{"compound": "monoclinic ZrO2, space group P21/c", "system": "in-plane cell vectors of the polar phase's (101) plane scaled by -2% biaxial strain, own orientation of lowest energy", "method": "r²SCAN+rVV10", "remark": "the monoclinic phase is strongly distorted", "mean Bader charge on Zr atoms [e]": 2.69, "mean Bader charge on O atoms [e]": -1.35}